Computed values

free-standing Hf0.5Zr0.5O2 slab (parent phase: tetragonal P42/nmc, orientation: (110), cation layers: 8), indexed on a 3.6 × 3.6 × 5.2 Å cell, Hf and Zr in alternate planes, in-plane lattice relaxed, with areas as cut, bare / PBEsol on r2SCAN+rVV10 geometries (remark: not checked against measurements) / surface energy γ (mean of both faces): 1.66 J m-2 / excess energy over the monoclinic bulk crystal (space group P21/c): 445.6 meV per cation / total energy of the corresponding bulk phase relative to the bulk m-phase (P21/c): 106.6 meV per cation / unsigned vacuum potential jump ΔV_vac between opposite faces: 0.01 eV
a free-standing (101) film of 8 cation layers cut from non-polar orthorhombic (Pbcn) ZrO2, indexed on a 5.0 × 5.6 × 5.2 Å cell, with 3 H2O taken up on each face per 41 Å² cell / r2SCAN+rVV10 (remark: this method missed its lab check; the Pbcn crystal isn't quite a minimum) / surface energy γ (mean of both faces, relative to the crystal and free H2O at 0 K): -0.14 J m-2
free-standing (-101) slab of monoclinic (P21/c) HfO2 with 8 cation layers, ε_∥ = +1.5% (biaxial), no surface passivation / r2SCAN on r2SCAN+rVV10 geometries (remark: not checked against measurements) / surface energy γ (mean of both faces, relative to the equally strained crystal): 1.55 J m-2 / energy above the unstrained bulk P21/c phase: 449.1 meV per cation / energy of the equally strained parent crystal relative to the unstrained bulk monoclinic (P21/c) phase: 15.6 meV per cation / unsigned vacuum potential jump ΔV_vac between opposite faces: 0.00 eV
(01-14)-oriented Ru surface (P63/mmc, no. 194), stepped surface with (0001) terraces, unreconstructed / r2SCAN+rVV10 on rescaled PBEsol geometries (remark: not checked against measurements) / surface energy γ: 3.63 J m-2
(101)-oriented SiTi surface (Pnma, no. 62), outer planes as cut: Ti/TiSi/Si/Si at depths of 0.0/1.0/1.4/2.2 Å, axes: 6.5 × 3.6 × 5.0 Å / r2SCAN+rVV10//rev-vdW-DF2 (remark: not checked against measurements) / surface energy γ: 2.59 J m-2
suspended 10-cation-layer-thick TiO2 membrane cut parallel to the (001) plane of anatase (I41/amd), pristine surface / r2SCAN on r2SCAN+rVV10 geometries (remark: not checked against measurements) / surface energy γ (mean of both faces): 1.18 J m-2 / unsigned vacuum potential jump ΔV_vac between opposite faces: 0.01 eV
freestanding (101)-oriented rutile SnO2 (P42/mnm) film 6 cation layers thick, surface oxygen replaced by chlorine (2 Cl per O), 1 O exchanged per side per 27 Å² / r2SCAN+rVV10 (remark: not checked against measurements) / surface energy γ (mean of both faces, relative to the crystal and free HCl and H2O at 0 K): 0.94 J m-2 / energy relative to the bulk rutile (P42/mnm) phase and free HCl and H2O at 0 K: 266.0 meV per cation / reaction energy relative to the bare film per O replaced by 2 Cl, consuming HCl and releasing H2O (negative if favorable): -1.682 eV / unsigned vacuum potential jump ΔV_vac between opposite faces: 0.00 eV / IE shift vs. bare film (from bulk E_v, avg. of both faces): 0.66 eV
(331)-oriented NiSi2 surface (Fm-3m, no. 225), outer planes as cut: Si/Si/Ni/Si at depths of 0.0/0.6/0.9/1.2 Å / optB88-vdW//rev-vdW-DF2 (remark: not checked against measurements; in this method the crystal is unstable against its neighbouring phases) / surface energy γ (at mid-range chemical potentials): 1.30 J m-2